MnGaGe [P4/nmm, No. 129], Al$_{Ga}$, 1/8 substitution; r²SCAN; density of states within about 0.4 eV of the Fermi level: 0.429 states/eV per atom; spin polarisation near the Fermi level: 19.58 %; net spin moment of the cell: 19.83 μB; largest spin moment on one atom: 2.832 μB
Ta$_{2}$NbSi$_{3}$C$_{6}$ [P3m1, No. 156], Ge$_{C}$ (site 6 of 6), 1/24 substitution; rev-vdW-DF2; density of states within about 0.4 eV of the Fermi level: 0.228 states/eV per atom
Nb5B2As [Fmmm], neutral N interstitial, 32-atom cell; r2SCAN+SOC; density of states within about 0.4 eV of the Fermi level: 0.308 states/eV per atom
Ti$_{3}$VSi$_{8}$ [C2, No. 5], Bi$_{Si}$ (site 5 of 6), 1/24 substitution; HSE; density of states within about 0.4 eV of the Fermi level: 0.305 states/eV per atom
Zr$_{4}$GaSb [P4/mcc, No. 124]; GGA-PBEsol; density of states within about 0.4 eV of the Fermi level: 0.680 states/eV per atom
LaPd$_{4}$Ag$_{2}$ [I4/mmm, No. 139], neutral Vac$_{Ag}$, 28-atom supercell; r²SCAN; density of states within about 0.4 eV of the Fermi level: 0.391 states/eV per atom
ordered V$_{3}$Sn$_{0.25}$Ge$_{0.75}$ [Pmmm, No. 47], As$_{Ge}$ (site 2 of 2), 1/6 substitution; HSE; density of states within about 0.4 eV of the Fermi level: 0.796 states/eV per atom
Ca$_{2}$Rh$_{3}$CuSb$_{4}$ [C222, No. 21], Cd$_{Ca}$, 1/6 substitution; optB88-vdW; density of states within about 0.4 eV of the Fermi level: 0.555 states/eV per atom
MgY$_{3}$Co$_{8}$ [R3m, No. 160], neutral Vac$_{Y}$ (next to 12 Co and 4 Y), 36-atom supercell; DFT-LDA; density of states within about 0.4 eV of the Fermi level: 1.370 states/eV per atom; spin polarisation near the Fermi level: -44.76 %; net spin moment of the cell: 21.66 μB; largest spin moment on one atom: 1.151 μB
CaLaY$_{2}$Ru [P4/mmm, No. 123], neutral Vac$_{Ca}$, 30-atom supercell; r²SCAN; density of states within about 0.4 eV of the Fermi level: 0.944 states/eV per atom
CaYCu$_{2}$Ge$_{2}$ [P-3m1, No. 164]; vdW-DF-C09; density of states within about 0.4 eV of the Fermi level: 0.502 states/eV per atom
TiRhP [P31m, No. 157], As$_{P}$ (next to 6 Rh and 3 Ti), 1/9 substitution; HSE; density of states within about 0.4 eV of the Fermi level: 0.385 states/eV per atom
Fe$_{5}$Al [P4/mmm, No. 123], Si$_{Al}$, 1/4 substitution; GGA-PBEsol; density of states within about 0.4 eV of the Fermi level: 1.122 states/eV per atom; spin polarisation near the Fermi level: 24.25 %; net spin moment of the cell: 35.38 μB; largest spin moment on one atom: 2.259 μB
Sc$_{2}$S [P6$_{3}$mc, No. 186], neutral N$_{i}$, 24-atom supercell; r²SCAN; density of states within about 0.4 eV of the Fermi level: 0.744 states/eV per atom
NiRh$_{2}$S$_{4}$ [I4$_{1}$/amd, No. 141], Bi$_{Ni}$, 1/4 substitution; HSE; density of states within about 0.4 eV of the Fermi level: 0.306 states/eV per atom
SrMg$_{4}$AgZn$_{2}$ [R-3m, No. 166], neutral Mg$_{i}$, 32-atom supercell; GGA-PBEsol; density of states within about 0.4 eV of the Fermi level: 0.427 states/eV per atom
HfWSi [Pnma], Ru substituting for Hf, 1 in 8; HISS; density of states within about 0.4 eV of the Fermi level: 0.263 states/eV per atom
CaLa$_{2}$Si$_{2}$ [P4/mbm, No. 127]; SG4; density of states within about 0.4 eV of the Fermi level: 0.610 states/eV per atom
trigonal BaSi2 [P-3m1], neutral Ni interstitial, 54-atom cell; r²SCAN; density of states within about 0.4 eV of the Fermi level: 0.280 states/eV per atom
TaW$_{7}$ [Pm-3, No. 200], Mn$_{W}$ (14-fold site), doped with 3.57% manganese; rev-vdW-DF2; density of states within about 0.4 eV of the Fermi level: 0.574 states/eV per atom
Y$_{2}$TaPt$_{4}$Ge$_{3}$ [C222, No. 21], Cu$_{Pt}$ (site 3 of 3), 1/12 substitution; r²SCAN; density of states within about 0.4 eV of the Fermi level: 0.502 states/eV per atom
Hf$_{3}$TaN$_{4}$ [Pmm2, No. 25]; r2SCAN+SOC; density of states within about 0.4 eV of the Fermi level: 0.307 states/eV per atom
IrRhCuSi [F-43m], neutral Cu vacancy, 32-atom cell; r2SCAN+SOC (remark: doubtful: the average over energy may be far from the value at the Fermi level itself, and can even change the other way); density of states within about 0.4 eV of the Fermi level: 0.454 states/eV per atom
B1 NbC, Cl$_{C}$, 1/16 substitution; GGA-PBEsol; density of states within about 0.4 eV of the Fermi level: 0.328 states/eV per atom
BaPdRhGe$_{2}$ [I-4m2, No. 119], Au$_{Pd}$, 1/5 substitution; r²SCAN; density of states within about 0.4 eV of the Fermi level: 0.606 states/eV per atom
WPt$_{2}$Ni$_{2}$ [C2/m, No. 12]; DFT-LDA; density of states within about 0.4 eV of the Fermi level: 0.899 states/eV per atom
Ta$_{5}$Si$_{3}$ [Fmmm, No. 69], Au$_{Ta}$ (site 1 of 3), 1/20 substitution; HSE; density of states within about 0.4 eV of the Fermi level: 0.318 states/eV per atom
Zr4TiN5 [I4/m], neutral Zr vacancy, 30-atom cell; BEEF-vdW; density of states within about 0.4 eV of the Fermi level: 0.293 states/eV per atom
V3W4C2N5 [P3m1], Si substituting for C (site 1 of 2), 25% Si; r²SCAN; density of states within about 0.4 eV of the Fermi level: 0.359 states/eV per atom
CrPd$_{14}$Te [P4/mmm, No. 123], neutral Vac$_{Pd}$ (site 3 of 5), 32-atom supercell; HSE; density of states within about 0.4 eV of the Fermi level: 0.703 states/eV per atom; spin polarisation near the Fermi level: 38.05 %; largest spin moment on one atom: 3.744 μB
U$_{2}$Ir$_{2}$Sn [P4/mbm, No. 127], In$_{Sn}$, doped with 16.7% indium; HSE; density of states within about 0.4 eV of the Fermi level: 0.548 states/eV per atom; spin polarisation near the Fermi level: 22.57 %; net spin moment of the cell: 25.77 μB; largest spin moment on one atom: 1.906 μB
Rh$_{12}$CoNi$_{3}$ [P4/mmm, No. 123]; vdW-DF; density of states within about 0.4 eV of the Fermi level: 1.485 states/eV per atom; spin polarisation near the Fermi level: -5.18 %; largest spin moment on one atom: 1.818 μB